Computed values

* ordered CdSe0.2Te0.8 (No. 8), Al incorporated on the Cd sublattice (site 3 of 5), sublattice concentration 1/15: DFT (PBEsol) (remark: doubtful) total spin magnetic moment of the cell 0.174 μB, maximum site-projected spin moment 0.010 μB
* ordered CuGa0.5Al0.5O2 (No. 12), neutral interstitial H atom, 32-atom simulation cell, +2.4% equibiaxial strain parallel to (10-10): r²SCAN+rVV10 (remark: doubtful: the moment doesn't fit the electron count, so bands are partly filled on this k-mesh) total spin magnetic moment of the cell 0.875 μB, maximum site-projected spin moment 0.195 μB
* Ga3AlAs4 (Pmm2), neutral As vacancy (next to 4 Ga), 32-atom cell: DFT (PBEsol) (remark: doubtful) total spin magnetic moment of the cell 0.317 μB, maximum site-projected spin moment 0.018 μB
* ordered YTa0.5Nb0.5O4 (No. 5), neutral Y vacancy (site 2 of 2), 24-atom supercell: DFT (PBEsol) (remark: doubtful: the moment doesn't fit the electron count, so bands are partly filled on this k-mesh) total spin magnetic moment of the cell 1.55 μB, maximum site-projected spin moment 0.197 μB